DFT results

| Compound | Space group | System | observed | Method | Remark | Heat of formation [eV/atom] |
|---|---|---|---|---|---|---|
| AgAlOSe | R3m, No. 160 | - | - | DFT-PBE | - | -1.08 |
| NaCl-type LaSe | - | - | formation enthalpy -398.5 kJ/mol (298.15 K, derived from measured atomisation enthalpy, Knudsen effusion mass spectrometry) | DFT-PBEsol | - | -2.03 |
| SnSSe | - | sheet | - | revPBE | - | -0.32 |
| MnPtSb | P-43m, No. 215 | - | - | DFT-PBEsol | - | -0.07 |
| Ge2SSe | R-3m | - | - | DFT-PBEsol | - | -0.25 |
| Cu₂PtNiAl₄ | P4/mmm, No. 123 | - | - | revPBE | doubtful: it includes the strain energy of another functional's geometry | -0.48 |
| c-HfO₂ | - | - | HfO2 (monoclinic, P21/c): formation enthalpy -1113 kJ/mol (298 K) | DFT-PBE | - | -3.48 |
| HfVO₄ | P-4m2, No. 115 | - | - | DFT-PBE | doubtful: it includes the strain energy of another functional's geometry | -2.77 |
| InB₃Sb₄ | R3m, No. 160 | - | - | DFT-PBE | - | 0.38 |
| ordered Ni₂Ge₀.₅Si₀.₅ | P-6m2, No. 187 | - | - | SevenNet-l3i5 (machine-learned potential) | - | -0.41 |
| Ba₃ZrTi₂O₉ | P4/mmm, No. 123 | - | - | DFT-PBEsol | - | -3.24 |
| Li2BiH5 | I4/m | - | - | DFT (LDA) | - | 0.08 |
| Y₅AsSe₃Te₃ | P3m1, No. 156 | - | - | DFT (LDA) | - | -1.11 |
| AsGaSe₂Te | Cm, No. 8 | - | - | optB88-vdW | - | -0.24 |
| D022 TiAl3 | I4/mmm | - | formation enthalpy -142.3 kJ/mol, or -0.3687 eV/atom (γ) | DFT-PBE | - | -0.41 |
| Ta3NbIr8 | P3m1 | - | - | LAK | doubtful: it includes the strain energy of another functional's geometry | -0.35 |
| ordered Hf₀.₅Zr₀.₅Si₂ | F222, No. 22 | - | - | PET-OMAD-S (machine-learned potential) | - | -0.63 |
| ZrV₆N₇ | R-3, No. 148 | - | - | DFT (r2SCAN) | - | -1.24 |
| GaNbCS | R3m, No. 160 | - | - | PET-OMat-S (machine-learned potential) | - | -0.19 |
| Zr₆PtZn | Pm-3, No. 200 | - | - | DFT (r2SCAN) | doubtful: it includes the strain energy of another functional's geometry | -0.35 |
| Pb2SSe | R3m | - | - | DFT (r2SCAN) | doubtful: it includes the strain energy of another functional's geometry | -0.48 |
| Sn2CGe | P-4m2 | - | - | LAK | - | 0.62 |
| BeCd₄Zn₃S₈ | Pm, No. 6 | - | - | DFT (LDA) | - | -0.78 |
| SnSi₂ | Fm-3m, No. 225 | - | - | LAK | - | 1.11 |